r2SCAN+rVV10 gives BiInSn2Te5 (space group Cmc21) a non-polar reference's energy above the crystal of 79.5 meV/atom.

DFT-r2SCAN gives CrMg3N4 (space group Pmn2_1, No. 31) a non-polar reference's energy above the crystal of 191 meV/atom.

r2SCAN+rVV10 predicts that Au2O7Se2 (space group Pba2, No. 32) has a non-polar reference's energy above the crystal of 316 meV/atom.

r2SCAN+rVV10 gives ordered Mg0.2Zn0.8Te (space group P3m1, No. 156) a non-polar reference's energy above the crystal of 150 meV/atom.

r2SCAN+rVV10 gives CrO3 (space group Ama2) a non-polar reference's energy above the crystal of 184 meV/atom.

r2SCAN+rVV10 gives Sr2MgSb2 (space group Cmc21) a non-polar reference's energy above the crystal of 57.6 meV/atom.

DFT-r2SCAN predicts that IrAsS (space group Pca2_1, No. 29) has a non-polar reference's energy above the crystal of 572 meV/atom.

DFT-r2SCAN predicts that WSrN3 (space group P1, No. 1) has a non-polar reference's energy above the crystal of 117 meV/atom.

r2SCAN+U predicts that iseite (Mo3Mn2O8) has a non-polar reference's energy above the crystal of 257 meV/atom.

r2SCAN+rVV10 predicts that BiInSn2S5 (space group Cmc21) has a non-polar reference's energy above the crystal of 87.7 meV/atom.

r2SCAN+rVV10 predicts that Ge2O7S (space group Pmn2_1, No. 31) has a non-polar reference's energy above the crystal of 664 meV/atom.

DFT-r2SCAN gives SbO2F (space group Cc) a non-polar reference's energy above the crystal of 275 meV/atom.

DFT-r2SCAN predicts that GaSi3C3N (space group Pm, No. 6) has a non-polar reference's energy above the crystal of 876 meV/atom.

DFT-r2SCAN gives NaNO2 (space group Imm2, No. 44) a non-polar reference's energy above the crystal of 1253 meV/atom.

DFT-r2SCAN gives TlIO3 (space group R3m, No. 160) a non-polar reference's energy above the crystal of 286 meV/atom.